Simulation summary

Mo₅Si₃ film grown by thermal ALD from sequential Mo(C₆H₆)₂ and Si₃H₈ exposures, in that order, on Si-terminated Mo₅Si₃(110), doses: 10 Pa for 2 s then 100 Pa for 10 s, with 5 s purges
functional: a mean-field microkinetic model on optB88-vdW//rev-vdW-DF2 (worse than guessing on published processes)
remark: this model missed its lab check; the model has no sink for the precursor's carbon, so any that stays limits growth; no growth of Mo5Si3; that may be false, as this functional puts deposition too far uphill; the lack of growth may be false, as a ligand can't leave in the model
net Mo loading per cycle at T = 100 °C: 0.00 atoms/nm²
net Si loading per cycle at T = 100 °C: 0.00 atoms/nm²

thermal ALD of MoSi2 on Si-terminated hexagonal MoSi2(10-11) from MoH2Cp2, then SiH3N(CH3)2, doses: 10 Pa for 2 s then 100 Pa for 10 s, with 5 s purges
functional: a mean-field microkinetic model on optB88-vdW//rev-vdW-DF2 (worse than guessing on published processes)
remark: this model missed its lab check; growth from the precursor alone may be false; the model has no sink for the precursor's carbon, so any that stays limits growth; saturation is unsure, as dense layers rebuild the surface; no growth of MoSi2; that may be false, as this functional puts deposition too far uphill
net Mo loading per cycle at T = 100 °C: 0.00 atoms/nm²
net Si loading per cycle at T = 100 °C: 0.00 atoms/nm²

thermal ALD of Mo on Mo(110) from MoCp2Cl2, then O2, then H2, doses: 10 Pa for 2 s then 100 Pa for 10 s then 100 Pa for 10 s, with 5 s purges
functional: a mean-field microkinetic model on r2SCAN+rVV10//rev-vdW-DF2 (worse than guessing on published processes)
remark: this model missed its lab check; the precursor already loosens a ligand as it lands; the model has no sink for the precursor's carbon, so any that stays limits growth; saturation is unsure, as dense layers rebuild the surface; no growth of Mo, with solid MoO2 favoured; that may be false, as this functional puts deposition too far uphill
net Mo loading per cycle at T = 300 °C: 0.00 atoms/nm²
net Mo loading per cycle at T = 400 °C: 0.00 atoms/nm²